Computed values

Compound	Space group	System	Method	Computed energy band gap [eV]
(110) AlZnPdRh surface	P4mm	8.5 Å film	HSE12s	0.00
(010) Zn5Rh6B surface	Immm	8.9 Å film	hybrid DFT (HSE06)	0.00